DFT results

We ran HSE06 on In₂Al₃Ga₃P₆Sb₂ [Cm] (remark: doubtful: it includes the strain energy of another functional's geometry) and found that its energy of mixing from InGa3P3Sb and InAl3P3Sb in the P3m1 structure is 1.422 meV/atom.